r2SCAN gives V3TiO8 [P2/m, No. 10] a density of electronic states g(E) within roughly 0.4 eV on either side of the Fermi level of 0.389 states/eV per atom, a spin polarization near EF of 99.52 % and a largest single-site spin moment (m_max) of 0.998 Bohr magnetons.
r2SCAN predicts that Sn3SiGe2O12 [P2] (remark: doubtful) has a directionally averaged hole effective mass (harmonic mean) of 3.300 m_e.
HSE06@PBE gives a (10-10) slab of wurtzite magnesium telluride (11.9 Å slab) an electron affinity of 3.04 eV.
PBEsol predicts that the (001) surface of rutile HfO2 [P42/mnm] (6.4 Å film) has an IP of 6.46 eV.
PBEsol predicts that a (10-10) slab of NiAs-type chromium(II) telluride [P63/mmc, No. 194] (7.0 Å slab) has a vacuum work function of 4.48 eV.
WC gives a (11-20) slab of ferroelectric lithium metatantalate [R3c, No. 161] (5.1 Å slab) (remark: doubtful: it includes the strain energy of another functional's geometry) a specific surface energy of 1.26 J/m².
MACE-MPA-0 (machine-learned potential) predicts that AlInSbBi [Pmm2] (remark: doubtful: it includes the strain energy of another functional's geometry) has an energy of mixing ΔE_mix (reference states: In2SbBi and Al2SbBi, both in space group P4mm) of 63.87 meV per atom.
HSE06@PBE predicts that a (100) slab of Mg2HgSeTe2 [Imm2, No. 44] (9.0 Å slab) has a theoretical smallest direct gap of 2.242 eV.